Relaxed structures from a DFT study of vanadium (V, which isn't a vacancy) on Ga's site in Ga2O3 (C2/m)

They can include metastable forms and reference structures, such as a clean host or a free molecule. Learned potentials proposed many of the starting structures, and made any amorphous part.

A periodic cell (Ga67O102V, net moment 2 μB), relaxed in DD-r2SCAN (26.5% exact exchange):
170
Lattice="-3.3153 -4.5262 -11.2031 -1.3831 -12.0698 5.6015 -10.7797 6.0349 -5.6015" pbc="T T T"
Ga -13.402 1.508 -15.154
O -12.95 -4.526 -13.394
O -12.952 -1.508 -13.392
O -12.947 1.51 -13.391
Ga -10.091 -3.02 -12.852
Ga -10.092 -0.004 -12.852
O -9.104 -4.528 -12.569
O -9.106 -1.512 -12.566
Ga -13.291 -6.035 -12.243
Ga -13.291 -3.018 -12.242
Ga -13.291 0 -12.24
O -11.418 -6.036 -11.564
O -5.336 -4.526 -11.56
O -11.42 -3.017 -11.563
O -11.419 -0.001 -11.561
O -13.457 -7.544 -10.846
O -7.375 -6.035 -10.848
O -13.458 -4.527 -10.846
O -7.376 -3.02 -10.844
O -13.459 -1.508 -10.845
Ga -11.587 -10.565 -10.167
Ga -11.584 -7.544 -10.168
Ga -5.503 -6.035 -10.162
Ga -11.587 -4.523 -10.168
Ga -5.501 -3.018 -10.165
Ga -11.587 -1.508 -10.165
Ga -11.587 1.508 -10.162
O -9.689 -7.544 -9.836
O -3.607 -6.035 -9.839
O -9.694 -4.522 -9.848
O -9.692 -1.508 -9.84
O -9.693 1.505 -9.838
Ga -8.707 -9.059 -9.563
Ga -8.707 -6.029 -9.564
Ga -8.706 -3.016 -9.555
Ga -8.704 -0.002 -9.555
O -11.93 -12.072 -9.013
O -11.93 -9.054 -9.018
O -5.845 -7.543 -9.008
O -11.931 -6.033 -9.019
O -5.841 -4.525 -9.013
O -11.93 -3.016 -9.014
O -5.843 -1.51 -9.013
O -11.93 0 -9.013
O -11.923 3.019 -9.012
O -8.253 -12.079 -7.792
O -8.245 -9.081 -7.808
O -8.245 -6.007 -7.809
O -8.253 -3.009 -7.793
O -8.252 0.002 -7.792
Ga -5.392 -13.579 -7.25
Ga -5.392 -10.563 -7.25
Ga -11.49 -9.062 -7.255
Ga -11.491 -6.026 -7.256
Ga -5.392 -4.524 -7.25
Ga -11.476 -3.014 -7.252
Ga -5.393 -1.508 -7.251
Ga -11.476 0.001 -7.25
Ga -5.386 -7.543 -7.246
Ga -11.474 3.018 -7.248
O -4.406 -12.071 -6.966
O -10.493 -10.563 -6.968
O -4.407 -9.054 -6.963
O -10.515 -7.544 -6.97
O -4.406 -6.032 -6.963
O -10.493 -4.525 -6.969
O -4.406 -3.016 -6.965
O -10.49 -1.507 -6.966
O -10.49 1.509 -6.964
O -10.488 4.526 -6.966
Ga -8.593 -13.584 -6.638
Ga -8.593 -10.572 -6.642
V -8.607 -7.544 -6.619
Ga -8.593 -4.516 -6.643
Ga -2.514 -3.017 -6.637
Ga -8.594 -1.504 -6.64
Ga -8.594 1.509 -6.638
O -6.718 -13.582 -5.959
O -6.716 -10.567 -5.957
O -12.805 -9.054 -5.956
O -12.805 -6.033 -5.955
O -6.716 -4.521 -5.958
O -6.719 -1.506 -5.96
O -6.72 1.508 -5.958
O -6.703 -7.544 -5.939
O -8.759 -12.077 -5.243
O -8.758 -9.089 -5.235
O -8.758 -5.999 -5.236
O -2.679 -4.525 -5.242
O -8.76 -3.01 -5.245
O -2.677 -1.508 -5.241
O -8.761 0.002 -5.244
O -8.76 3.017 -5.243
Ga -6.884 -12.073 -4.563
Ga -6.881 -9.061 -4.556
Ga -12.965 -7.543 -4.561
Ga -6.882 -6.027 -4.556
Ga -6.886 -3.015 -4.565
Ga -6.887 0 -4.563
Ga -6.888 3.016 -4.562
O -4.988 -15.087 -4.237
O -4.988 -12.072 -4.236
O -4.987 -9.055 -4.231
O -11.062 -7.544 -4.244
O -4.988 -6.034 -4.232
O -11.075 -4.522 -4.237
O -4.99 -3.016 -4.237
O -11.073 -1.508 -4.239
O -4.991 0 -4.237
O -11.073 1.509 -4.237
Ga -4.002 -13.58 -3.951
Ga -4.005 -7.544 -3.951
Ga -4.005 -4.524 -3.951
Ga -10.087 -3.015 -3.954
Ga -4.005 -1.508 -3.952
Ga -10.088 0.001 -3.953
Ga -10.087 3.017 -3.952
Ga -4.002 -10.564 -3.95
Ga -10.088 -9.059 -3.948
Ga -10.088 -6.028 -3.948
O -7.223 -10.567 -3.407
O -7.234 -7.544 -3.412
O -7.224 -4.521 -3.409
O -7.228 -1.508 -3.413
O -7.23 1.508 -3.411
O -3.549 -13.579 -2.188
O -3.55 -10.563 -2.187
O -9.635 -9.053 -2.187
O -3.552 -7.544 -2.188
O -9.634 -6.034 -2.187
O -3.55 -4.525 -2.189
O -9.634 -3.018 -2.191
O -3.549 -1.509 -2.191
O -3.551 1.506 -2.189
Ga -6.775 -1.509 -1.651
Ga -6.774 -10.562 -1.645
Ga -6.777 -7.543 -1.649
Ga -6.773 -4.525 -1.647
O -5.789 -12.071 -1.361
O -5.79 -9.051 -1.363
O -5.79 -6.035 -1.366
O -11.871 -4.526 -1.363
O -5.788 -3.016 -1.361
Ga -3.896 -12.071 -1.035
Ga -3.895 -9.052 -1.037
Ga -9.977 -7.544 -1.037
Ga -3.894 -6.035 -1.039
Ga -9.976 -4.525 -1.038
Ga -3.892 -3.017 -1.039
Ga -3.893 -0.002 -1.038
O -2.023 -9.051 -0.357
O -8.104 -7.545 -0.359
O -2.022 -6.034 -0.357
O -8.102 -4.526 -0.359
O -2.021 -3.017 -0.355
O -4.063 -10.56 0.36
O -4.062 -7.543 0.359
O -10.143 -6.036 0.358
O -4.06 -4.526 0.355
Ga -2.19 -10.559 1.041
Ga -2.189 -7.543 1.039
Ga -2.189 -4.526 1.041
O -6.376 -9.054 1.363
O -6.378 -6.04 1.356
Ga -5.39 -7.546 1.649
Ga -5.39 -10.561 1.651
O -2.526 -12.071 2.191
O -2.531 -9.051 2.191
O -2.527 -6.036 2.19
Ga -2.076 -12.07 3.954

A periodic cell (Ga67O102V, charge +1, net moment 1 μB), relaxed in r2SCAN:
170
Lattice="-3.3555 -4.5596 -11.2827 -1.3864 -12.1589 5.6413 -10.8701 6.0794 -5.6413" pbc="T T T"
Ga -13.526 1.52 -15.26
O -13.06 -4.557 -13.482
O -13.057 -1.518 -13.485
O -13.053 1.523 -13.487
Ga -10.181 -3.04 -12.943
Ga -10.182 -0.005 -12.946
O -9.186 -1.52 -12.657
O -9.191 -4.561 -12.65
Ga -13.413 -6.076 -12.325
Ga -13.403 -3.038 -12.326
Ga -13.402 0.001 -12.329
O -11.518 -6.078 -11.631
O -5.392 -4.563 -11.64
O -11.516 -3.041 -11.635
O -11.514 0.003 -11.64
O -13.579 -7.598 -10.917
O -7.442 -6.085 -10.936
O -13.574 -4.562 -10.917
O -7.447 -3.044 -10.926
O -13.572 -1.52 -10.923
Ga -11.683 -10.639 -10.238
Ga -11.693 -7.598 -10.246
Ga -5.553 -6.082 -10.246
Ga -11.685 -4.558 -10.233
Ga -5.564 -3.048 -10.233
Ga -11.683 -1.522 -10.232
Ga -11.686 1.516 -10.229
O -9.781 -7.599 -9.897
O -3.649 -6.081 -9.902
O -9.771 -4.562 -9.889
O -9.772 -1.522 -9.903
O -9.77 1.521 -9.915
Ga -8.782 -9.117 -9.662
Ga -8.782 -6.082 -9.661
Ga -8.776 -3.037 -9.617
Ga -8.785 -0.001 -9.612
O -12.032 -12.154 -9.078
O -12.019 -9.108 -9.068
O -5.929 -7.601 -9.083
O -12.02 -6.09 -9.066
O -5.931 -4.574 -9.074
O -12.034 -3.043 -9.074
O -5.92 -1.529 -9.074
O -12.033 -0.002 -9.075
O -12.031 3.039 -9.077
O -8.314 -12.155 -7.845
O -8.367 -9.071 -7.842
O -8.367 -6.127 -7.841
O -8.315 -3.044 -7.84
O -8.311 0.003 -7.843
Ga -5.446 -13.677 -7.302
Ga -5.44 -10.639 -7.307
Ga -11.589 -9.138 -7.299
Ga -5.421 -7.599 -7.326
Ga -11.59 -6.06 -7.298
Ga -5.443 -4.56 -7.306
Ga -11.571 -3.034 -7.302
Ga -5.45 -1.523 -7.301
Ga -11.566 0.002 -7.301
Ga -11.563 3.041 -7.303
O -4.454 -12.156 -7.012
O -10.571 -10.636 -7.021
O -4.452 -9.117 -7.008
O -10.532 -7.599 -6.98
O -4.451 -6.08 -7.01
O -10.574 -4.562 -7.018
O -4.455 -3.042 -7.014
O -10.574 -1.52 -7.011
O -10.572 1.521 -7.016
O -10.572 4.563 -7.019
Ga -8.665 -13.688 -6.691
Ga -8.675 -10.671 -6.664
V -8.684 -7.599 -6.712
Ga -8.678 -4.528 -6.661
Ga -2.545 -3.038 -6.688
Ga -8.667 -1.51 -6.685
Ga -8.664 1.523 -6.685
O -6.835 -7.599 -6.06
O -6.782 -13.676 -5.997
O -6.79 -10.618 -6.009
O -12.901 -9.11 -5.998
O -12.903 -6.089 -5.998
O -6.791 -4.581 -6.006
O -6.783 -1.525 -5.994
O -6.779 1.522 -5.996
O -8.835 -12.159 -5.279
O -8.844 -9.115 -5.304
O -8.846 -6.082 -5.303
O -2.702 -4.558 -5.285
O -8.838 -3.039 -5.274
O -2.707 -1.522 -5.284
O -8.834 0.002 -5.279
O -8.83 3.045 -5.284
Ga -6.948 -12.174 -4.587
Ga -6.946 -9.142 -4.581
Ga -13.08 -7.598 -4.584
Ga -6.946 -6.059 -4.582
Ga -6.948 -3.026 -4.586
Ga -6.948 0.006 -4.588
Ga -6.94 3.041 -4.593
O -5.043 -15.203 -4.262
O -5.043 -12.158 -4.267
O -5.042 -9.118 -4.279
O -11.159 -7.597 -4.282
O -5.041 -6.086 -4.281
O -11.161 -4.556 -4.271
O -5.041 -3.045 -4.268
O -11.168 -1.513 -4.259
O -5.037 -0.001 -4.267
O -11.163 1.524 -4.259
Ga -4.052 -13.681 -3.977
Ga -4.046 -10.64 -3.979
Ga -10.175 -9.117 -3.971
Ga -4.04 -7.602 -3.983
Ga -10.178 -6.075 -3.969
Ga -4.044 -4.564 -3.988
Ga -10.177 -3.032 -3.967
Ga -4.048 -1.522 -3.985
Ga -10.169 0.003 -3.974
Ga -10.163 3.041 -3.978
O -7.296 -7.6 -3.463
O -7.309 -10.647 -3.436
O -7.308 -4.554 -3.436
O -7.301 -1.515 -3.43
O -7.297 1.525 -3.432
O -3.575 -13.68 -2.206
O -3.573 -10.643 -2.208
O -9.692 -9.115 -2.206
O -3.574 -7.604 -2.211
O -9.694 -6.076 -2.204
O -3.576 -4.567 -2.216
O -9.702 -3.036 -2.197
O -3.572 -1.522 -2.214
O -3.569 1.518 -2.21
Ga -6.834 -10.642 -1.66
Ga -6.832 -7.601 -1.674
Ga -6.831 -4.558 -1.662
Ga -6.83 -1.518 -1.66
O -5.842 -12.162 -1.379
O -5.839 -9.12 -1.392
O -5.84 -6.081 -1.385
O -11.965 -4.557 -1.375
O -5.837 -3.04 -1.37
Ga -3.927 -9.123 -1.05
Ga -3.924 -6.086 -1.058
Ga -3.919 -3.043 -1.067
Ga -3.923 -0.001 -1.057
Ga -3.933 -12.161 -1.048
Ga -10.05 -7.597 -1.042
Ga -10.058 -4.557 -1.043
O -2.036 -9.122 -0.358
O -8.16 -7.594 -0.362
O -2.036 -6.079 -0.359
O -8.163 -4.558 -0.351
O -2.034 -3.042 -0.363
O -4.088 -4.559 0.344
O -4.091 -10.644 0.354
O -4.092 -7.599 0.352
O -10.217 -6.073 0.363
Ga -2.207 -7.595 1.048
Ga -2.196 -4.56 1.036
Ga -2.206 -10.632 1.052
O -6.416 -9.119 1.372
O -6.413 -6.077 1.386
Ga -5.428 -10.642 1.659
Ga -5.421 -7.603 1.661
O -2.55 -12.156 2.206
O -2.559 -9.114 2.206
O -2.574 -6.068 2.207
Ga -2.086 -12.157 3.981

A periodic cell (Ga67O102V, net moment 2 μB), relaxed in r2SCAN:
170
Lattice="-3.3555 -4.5596 -11.2827 -1.3864 -12.1589 5.6413 -10.8701 6.0794 -5.6413" pbc="T T T"
Ga -13.525 1.519 -15.259
O -13.059 -4.559 -13.488
O -13.059 -1.52 -13.487
O -13.056 1.521 -13.486
Ga -10.186 -3.042 -12.946
Ga -10.187 -0.004 -12.946
O -9.191 -4.561 -12.66
O -9.193 -1.523 -12.658
Ga -13.41 -6.08 -12.331
Ga -13.411 -3.04 -12.33
Ga -13.41 0 -12.328
O -11.521 -6.08 -11.643
O -5.391 -4.56 -11.64
O -11.523 -3.04 -11.642
O -11.522 -0.001 -11.641
O -13.575 -7.6 -10.925
O -7.446 -6.079 -10.928
O -13.577 -4.56 -10.925
O -7.448 -3.042 -10.924
O -13.578 -1.52 -10.924
Ga -11.689 -10.642 -10.238
Ga -11.686 -7.6 -10.24
Ga -5.559 -6.08 -10.233
Ga -11.689 -4.557 -10.239
Ga -5.557 -3.04 -10.236
Ga -11.689 -1.519 -10.236
Ga -11.689 1.519 -10.233
O -9.777 -7.6 -9.904
O -3.648 -6.079 -9.906
O -9.781 -4.556 -9.915
O -9.779 -1.52 -9.908
O -9.78 1.517 -9.907
Ga -8.785 -9.125 -9.628
Ga -8.785 -6.075 -9.629
Ga -8.785 -3.039 -9.62
Ga -8.784 -0.002 -9.62
O -12.042 -12.161 -9.078
O -12.041 -9.12 -9.082
O -5.911 -7.599 -9.073
O -12.041 -6.079 -9.082
O -5.907 -4.559 -9.078
O -12.043 -3.039 -9.079
O -5.909 -1.521 -9.077
O -12.043 0 -9.077
O -12.036 3.041 -9.076
O -8.311 -9.143 -7.861
O -8.311 -6.057 -7.862
O -8.317 -12.168 -7.847
O -8.317 -3.032 -7.848
O -8.316 0.002 -7.847
Ga -5.443 -13.679 -7.304
Ga -5.443 -10.64 -7.304
Ga -11.587 -9.13 -7.308
Ga -5.442 -7.599 -7.298
Ga -11.587 -6.07 -7.308
Ga -5.443 -4.558 -7.304
Ga -11.574 -3.037 -7.305
Ga -5.444 -1.519 -7.304
Ga -11.574 0.001 -7.304
Ga -11.571 3.04 -7.302
O -4.449 -12.16 -7.017
O -10.582 -10.641 -7.021
O -4.452 -9.12 -7.014
O -10.599 -7.6 -7.018
O -4.451 -6.078 -7.014
O -10.583 -4.558 -7.021
O -4.449 -3.038 -7.017
O -10.58 -1.518 -7.018
O -10.579 1.52 -7.016
O -10.578 4.56 -7.017
Ga -8.669 -13.683 -6.686
Ga -8.668 -10.648 -6.689
V -8.686 -7.6 -6.672
Ga -8.668 -4.551 -6.69
Ga -2.542 -3.039 -6.685
Ga -8.669 -1.516 -6.688
Ga -8.669 1.52 -6.687
O -6.777 -13.682 -5.998
O -6.774 -10.645 -5.997
O -12.91 -9.121 -5.996
O -6.768 -7.6 -5.979
O -12.909 -6.078 -5.995
O -6.775 -4.554 -5.998
O -6.778 -1.517 -6
O -6.779 1.52 -5.998
O -8.834 -12.167 -5.283
O -8.833 -9.156 -5.278
O -8.833 -6.043 -5.279
O -2.707 -4.559 -5.282
O -8.835 -3.032 -5.285
O -2.705 -1.519 -5.281
O -8.835 0.002 -5.283
O -8.835 3.039 -5.283
Ga -6.943 -12.161 -4.595
Ga -6.942 -9.126 -4.589
Ga -13.07 -7.599 -4.591
Ga -6.942 -6.073 -4.589
Ga -6.944 -3.037 -4.596
Ga -6.945 0 -4.595
Ga -6.946 3.038 -4.594
O -5.032 -15.199 -4.265
O -5.032 -12.161 -4.264
O -5.032 -9.122 -4.259
O -11.153 -7.599 -4.273
O -5.033 -6.079 -4.26
O -11.165 -4.556 -4.265
O -5.034 -3.038 -4.265
O -11.164 -1.519 -4.266
O -5.035 0 -4.265
O -11.164 1.521 -4.265
Ga -4.039 -13.68 -3.976
Ga -4.039 -10.641 -3.976
Ga -10.169 -9.126 -3.975
Ga -4.041 -7.6 -3.977
Ga -10.169 -6.073 -3.976
Ga -4.042 -4.558 -3.977
Ga -10.169 -3.038 -3.98
Ga -4.041 -1.519 -3.978
Ga -10.171 0.001 -3.979
Ga -10.17 3.04 -3.978
O -7.293 -10.644 -3.432
O -7.305 -7.6 -3.436
O -7.294 -4.554 -3.434
O -7.298 -1.519 -3.437
O -7.299 1.519 -3.436
O -3.57 -13.679 -2.203
O -3.571 -10.641 -2.202
O -9.703 -9.12 -2.203
O -3.573 -7.6 -2.204
O -9.702 -6.079 -2.203
O -3.571 -4.559 -2.205
O -9.702 -3.04 -2.206
O -3.571 -1.52 -2.206
O -3.573 1.517 -2.204
Ga -6.828 -10.64 -1.659
Ga -6.831 -7.599 -1.664
Ga -6.827 -4.558 -1.662
Ga -6.829 -1.52 -1.665
O -5.836 -12.16 -1.373
O -5.837 -9.118 -1.375
O -5.836 -6.08 -1.378
O -11.964 -4.559 -1.375
O -5.835 -3.038 -1.373
Ga -3.928 -12.16 -1.043
Ga -3.926 -9.119 -1.046
Ga -10.055 -7.6 -1.046
Ga -3.925 -6.079 -1.047
Ga -10.054 -4.559 -1.047
Ga -3.924 -3.039 -1.047
Ga -3.925 -0.002 -1.047
O -2.038 -9.118 -0.357
O -8.167 -7.601 -0.359
O -2.038 -6.079 -0.357
O -8.165 -4.559 -0.359
O -2.036 -3.039 -0.355
O -4.093 -10.638 0.36
O -4.093 -7.599 0.359
O -10.221 -6.08 0.358
O -4.092 -4.559 0.355
Ga -2.205 -10.637 1.05
Ga -2.204 -7.599 1.047
Ga -2.204 -4.559 1.049
O -6.423 -9.121 1.375
O -6.425 -6.084 1.368
Ga -5.429 -10.639 1.665
Ga -5.429 -7.601 1.663
O -2.552 -12.159 2.206
O -2.557 -9.118 2.206
O -2.553 -6.08 2.205
Ga -2.087 -12.159 3.98
